DFT results

| Formula | Symmetry | System | Functional | Result |
|---|---|---|---|---|
| TaP | I41md, No. 109 | - | r2SCAN, harmonic | upper limit of the r2SCAN phonon spectrum 432 1/cm; lowest r2SCAN vibrational frequency among modes that double the unit cell (negative for an imaginary mode) 76 1/cm; r2SCAN upper-to-lower edge frequency ratio of the lowest phonon band gap (1 if no gap) 1.65 |
| V2O5 | P42/mbc | temperature: 900, bands: hse06, doping: 19 | Boltzmann transport with scattering in proportion to the density of states (r2SCAN's bands fitted to HSE06's, with spin-orbit coupling) | Seebeck coefficient α at 900 K for 10¹⁹ cm⁻³ electron doping with relaxation time τ ∝ 1/DOS -406 μV/K; p-type Seebeck coefficient S (10¹⁹ cm⁻³, 900 K, DOS-proportional scattering) 578 μV/K |
| kesterite-type Cu2ZnGeS4 | - | - | r2SCAN | ΔEf -0.57 eV/atom |
| MgB2Se4 | I-4, No. 82 | - | r2SCAN+rVV10 | net magnetic moment μ 0.00 μB per atom |
| Pt8AsS15 | P2/m, No. 10 | - | r2SCAN | calculated electronic band gap 0.70 eV |
| CaMgAg4 | F-43m | - | r2SCAN | room-temperature resistivity 11.8 μΩ cm |
| SbAsTe3 | R3m, No. 160 | temperature: 600, bands: hse06, carriers: holes, doping: 19 | strained cells' stresses (r2SCAN+rVV10) | P-wave modulus (AMSET input) 60 GPa |
| Li16Hf8WMo7O48 | R3, No. 146 | - | r2SCAN+U | bulk elastic modulus 119 GPa |
| CuI | C2/m | (001) surface | r2SCAN+rVV10 | surface formation energy 0.13 J/m2 |
| GaZr2NbO8 (103) | I-42m, No. 121 | - | r2SCAN | surface formation energy 1.32 J/m2 |
| Rh2WO6 | Pbcn, No. 60 | - | r2SCAN+U | net magnetic moment μ 0.00 μB per atom |
| K3Na3Sc2In4O12 | C2/m | - | HSEsol | net magnetic moment μ 0.00 μB per atom |